DFT results

We ran BEEF-vdW on SnSi₄C (space group P3m1, trigonal) and found that its density of states within about 0.4 eV of the Fermi energy is 0.190 states/eV per atom. We ran PET-OMat-S+D3(BJ) (machine-learned potential) on In₄Ge₄Te₃S (space group Pm, monoclinic) and found that its E_f is -0.2 eV/atom. When Li₆MoO₆ (space group R-3, rhombohedral) is calculated with GGA-PBEsol, the density ρ is 3.230 g/cm³, the mean distance to the closest neighbouring atom is 1.922 Å, the a-axis length is 7.766 Å, the cell parameter along the c axis is 6.896 Å and the mean distance between the molybdenum site and the 6 closest atoms is 1.925 Å. When Ti₂PtCuAl₂ (space group P-6m2, hexagonal) (ε_[1-100] = -0.8%, uniaxial) is calculated with CHGNet 0.3.0 (machine-learned potential), the strain energy is 0.223 meV atom⁻¹ and the uniaxial stress (tension positive) is -0.556 GPa. When Na₂SiN₂ (space group C2/m, monoclinic) is calculated with r²SCAN, the calculated minimum direct band gap is 0.636 eV. When a freestanding sheet of In₂Si₂P₃Br₃ (constrained to the Al₂Si₂P₃Br₃ lattice) is calculated with GGA-PBEsol, the calculated minimum direct band gap is 1.222 eV. We ran EAM (force field) on Ni2Cu5 (space group C2/c) and found that its mean atomic volume is 12 A^3/atom. When infinite-layer SrNiO₂ is calculated with GGA-PBEsol, the E_f is -1.8 eV/atom. We ran GGA-PBEsol on Ca₃Al₃Sn₂NbO₁₄ (space group P321, trigonal) and found that its mean atomic volume is 13 A^3/atom. When C14H4Te12 (space group P-1) (at 3 GPa) is calculated with r²SCAN+rVV10, the mean atomic volume is 18 A^3/atom. We ran LDA on NpSi (space group P21/m) and found that its density of states within about 0.4 eV of the Fermi energy is 2.378 states/eV per atom and its maximum spin magnetic moment on a single atom is 2.829 μ_B. We ran r²SCAN on WCrNi (space group Imma, orthorhombic) and found that its a-axis length is 4.567 Å, its unit cell dimension b is 4.764 Å, its cell parameter along the c axis is 6.827 Å, its density ρ is 13.17 g/cm³, its mean distance to the closest neighbouring atom is 2.460 Å and its shortest Cr–X distance (X in the first shell) is 2.284 Å.